Simulation summary

PBEsol+D3(BJ) predicts that CuAl3Ga2O8 [No. 44] has a computed energy band gap of 0.23 eV.